Calculated properties

Mg<sub>6</sub>CdZnO<sub>8</sub> in P2/m, no. 10, biaxially strained by +1.5% in the (010) plane by PET-MAD-S 1.6 (machine-learned potential) -> cell volume per atom 10.1 A^3/atom
Ni<sub>3</sub>Al<sub>5</sub> in P4/mmm, no. 123, biaxially strained by -1% in the (001) plane by GGA-PBEsol -> cell volume per atom 12.7 A^3/atom
PdNi<sub>7</sub> in C2/m, no. 12 by EAM (force field) (remark: without LO-TO splitting) -> maximum zone-center phonon frequency (no LO-TO splitting) 308 cm^-1
ordered Hf<sub>0.5</sub>Ti<sub>0.5</sub>O<sub>2</sub> in C2/m, no. 12 by SevenNet-0 (machine-learned potential) (remark: without LO-TO splitting) -> maximum zone-center phonon frequency (no LO-TO splitting) 773 cm^-1
hexagonal-diamond germanium, biaxially strained by +3.6% in the (0001) plane, cell otherwise fixed by SevenNet-l3i5 (machine-learned potential) -> minimum optical phonon frequency ω<sub>min</sub> at the Γ point (imaginary modes negative) 68.22 cm^-1
ordered W<sub>0.5</sub>Mo<sub>0.5</sub>O<sub>3</sub> in P4mm, no. 99, biaxially strained by -1% in the (001) plane by HSE06@PBE -> calculated bandgap energy 1.82 eV
CrMoO6, sheet by SCAN (remark: doubtful) -> VBM depth below vacuum 8.57 eV
lanthanum orthophosphate in I4<sub>1</sub>/amd, no. 141 by GGA-PBE -> minimum optical phonon frequency ω<sub>min</sub> at the Γ point (imaginary modes negative) 110.7 cm^-1
SnSc<sub>2</sub>Te<sub>4</sub> in R-3m, no. 166, keeping the GeSc<sub>2</sub>Te<sub>4</sub> lattice by rev-vdW-DF2 (remark: doubtful: the gap is so narrow that the bands may be inverted) -> electron effective mass m* 0.98 m_e
LiMnVF<sub>6</sub> in P4<sub>2</sub>nm, no. 102, biaxially strained by -1.5% in the (110) plane by r²SCAN -> average DOS within approximately ±0.4 eV of the Fermi level 0.376 states/eV per atom, spin polarization around the Fermi energy 100 %, maximum site-projected spin moment 4.567 μB, total energy per atom referenced to zero strain 3.500 meV per atom, average of the two in-plane principal stresses (tension taken as positive) -2.944 GPa
SnSi<sub>5</sub>C<sub>6</sub> in Cm, no. 8, biaxially strained by -3.6% in the (001) plane, cell otherwise fixed by GFN1-xTB (tight binding) -> electron effective mass m* 0.62 m_e
TaCrN<sub>2</sub> in P-3m1, no. 164 by GGA-PBEsol -> net magnetic moment μ 0.00 μB/atom
wurtzite gallium(III) phosphide, biaxially strained by +0.8% in the (10-10) plane by GGA-PBEsol -> hole eff. mass (directional harmonic avg.) 0.237 m_e, total energy per atom referenced to zero strain 1.412 meV per atom, average of the two in-plane principal stresses (tension taken as positive) 1.427 GPa; vs measured: unstrained GaP (F-43m): hole mass = 0.6 m_e (weighted average)
Hf2TiCN2 in I4mm by GGA-PBEsol -> calculated bandgap energy 0.00 eV
InB<sub>7</sub>N<sub>8</sub> in Cmm2, no. 35, at 8 gigapascals by rev-vdW-DF2 -> length of lattice vector a 5.304 Å, cell length b 11.39 Å, c-axis length 4.559 Å, ρ 3.648 g/cm^3, mean nearest-neighbour distance 1.487 Å, minimum distance from B to its nearest neighbors 1.365 Å
ZnSnGe2O7 in C2 by GGA-PBEsol -> hole eff. mass (directional harmonic avg.) 2.388 m_e
Pb<sub>2</sub>Sn<sub>2</sub>S<sub>2</sub>TeSe in Pmm2, no. 25 by GGA-PBE -> cell volume per atom 30.1 A^3/atom
CuZnInSb<sub>2</sub> in Pmmm, no. 47, at 3 gigapascals by GGA-PBE -> length of lattice vector a 3.086 Å, cell length b 3.875 Å, c-axis length 9.410 Å, ρ 7.192 g/cm^3, mean nearest-neighbour distance 2.725 Å, minimum distance from In to its nearest neighbors 3.052 Å
TiMoSe<sub>2</sub>S<sub>2</sub> in P-6m2, no. 187 by rev-vdW-DF2 -> electronic density of states at the Fermi level N(E<sub>F</sub>) 0.229 states/eV per atom
In4PSb3 in Pmm2, +1.2% uniaxial strain along [001] by MACE-MPA-0 (machine-learned potential) -> total energy per atom referenced to zero strain 0.435 meV per atom, uniaxial tensile stress (negative in compression) 0.353 GPa
Pb<sub>3</sub>ZrTi<sub>2</sub>O<sub>9</sub> in P4mm, no. 99, biaxially strained by +2.4% in the (100) plane, cell otherwise fixed by GGA-PBE -> calculated E<sub>g</sub> (direct) 2.892 eV
SnCl4 in P2/c by PBE+D3(BJ) -> electron effective mass m* 0.76 m_e
Fe<sub>3</sub>CoB<sub>4</sub> in Pc, no. 7 by GGA-PBEsol -> net magnetic moment μ 0.52 μB/atom
PdFe<sub>2</sub> in Immm, no. 71 by vdW-DF2 (remark: doubtful: it relaxed to a cell whose proportions differ from the given one's by over 8%) -> minimum optical phonon frequency ω<sub>min</sub> at the Γ point (imaginary modes negative) 125.8 cm^-1
ordered ZnS<sub>0.5</sub>Te<sub>0.5</sub> in P3m1, no. 156, biaxially strained by -2.25% in the (11-20) plane, cell otherwise fixed by GGA-PBEsol (remark: without LO-TO splitting) -> maximum zone-center phonon frequency (no LO-TO splitting) 320 cm^-1
RuNiGaAl in P4mm, no. 99, biaxially strained by -3% in the (001) plane by DFT-LDA -> cell volume per atom 11.9 A^3/atom
Li2HSeCl in Imma by GGA-PBEsol -> electron effective mass m* 0.53 m_e
GdAgGe in P-62m, -0.8% biaxial strain in the (0001) plane by PET-OMat-S (machine-learned potential) -> total energy per atom referenced to zero strain 0.835 meV per atom, average of the two in-plane principal stresses (tension taken as positive) -0.774 GPa
TiNbRu<sub>2</sub> in Pmma, no. 51, biaxially strained by +1% in the (001) plane by GGA-PBE -> length of lattice vector a 4.467 Å, cell length b 3.110 Å, c-axis length 8.883 Å, ρ 9.228 g/cm^3, mean nearest-neighbour distance 2.652 Å, minimum distance from Ru to its nearest neighbors 2.618 Å
HfSn<sub>2</sub>N<sub>4</sub> in Pm, no. 6 by PET-MAD-S 1.6 (machine-learned potential) (remark: without LO-TO splitting) -> maximum zone-center phonon frequency (no LO-TO splitting) 828 cm^-1
Ga<sub>2</sub>S<sub>2</sub>Te in I4/mmm, no. 139, keeping the In<sub>2</sub>S<sub>2</sub>Te lattice by PBE+D3 -> average DOS within approximately ±0.2 eV of the Fermi level 0.837 states/eV per atom
Hf<sub>2</sub>N<sub>2</sub>O in I4/mmm, no. 139 by r²SCAN -> heat of formation -2.54 eV atom⁻¹